First-principles data

We ran HSE06 on Au substituting for Pb in Cs2PbCrCl6 [I4/m] (1 in 4) (remark: doubtful: it includes the strain energy of another functional's geometry) and found that its substitution energy is 1.84 eV.

When P_As (site 2 of 2) in La6GeAs3S2 [P-1] (substitution level 1/9) is calculated with PET-OMat-S (machine-learned potential), the substitution energy is -0.09 eV.